DFT results

[PET-OMAD-S (machine-learned potential)] Al₄Pt₂Ru (R3̄m): formation energy from the elements = -0.93 eV atom⁻¹
[AM05] BiFTe (P6₃mc), +1% (0001) biaxial strain (remark: without LO-TO splitting): highest Γ-point phonon frequency = 209 cm^-1
[DFT-HSE06] Cu2ZnGeTeSe3 (P1): harmonic mean of the directional hole effective masses = 0.265 m₀, energy of mixing ΔE_mix (reference states: Cu₂ZnGeTe₄ and Cu₂ZnGeSe₄, both in space group I4̄) = 12.21 meV atom⁻¹
[DFT-PBEsol] CuNiRuTa (Pmmm) (remark: without LO-TO splitting): highest Γ-point phonon frequency = 262 cm^-1
[DFT-HSE06] Br₄I₂K₂LiSc (I4/m), -1.5% (110) biaxial strain: theoretical minimum vertical band gap = 4.094 eV
[DFT (LDA)] Hg₄Se₃Te (Cm) (remark: doubtful: it includes the strain energy of another functional's geometry): formation energy from the elements = -0.16 eV atom⁻¹
[ωB97X] CdO₆PbSb₂ (R3): atomic volume = 17.1 Å³/atom
[MACE-MPA-0 (machine-learned potential)] δ-Al3Ni2 (P-3m1): atomic volume = 13.9 Å³/atom